DFT results

According to rev-vdW-DF2, an ordered monolayer of the thiol C11H24OS (R-SH → RS* + ½ H2, R = 11-hydroxyundecyl) on bare Cu(111) (4.55 molecules per nm², 1 per cell) (remark: this kind of calculation missed its lab check; without the metal adatoms that real thiolates bind) has a monolayer thickness (from the uncoated surface's top atom to the molecules', not counting H) of 13.9 Å. At the rev-vdW-DF2 level, the reaction Rh(cod)(Cp)* → Rh(cyclo[CH2CH2CHCHCH2CHCHCH])(Cp)* + H* on Rh(111) precovered with 5.1 H per nm² (1.57 nm² cell, cod: 1,5-cyclooctadiene) (remark: this method missed its lab check on clean surfaces' barriers; any barrier to entering the layer is left out) shows an energy of the transition state relative to the gas-phase reactant of -0.66 eV.